Computed values

## TiSnPtS6 (Cm), sheet, 2 layers
HSEsol results
remark: doubtful
E$_{vac}$ − E$_{VBM}$: 6.72 eV

## Co2 Pt1 Te6(10$\bar{1}$0) surface (P$\bar{3}$1m, trigonal), t$_{film}$ = 11.6 Å
PBEsol results
workfunction: 4.89 eV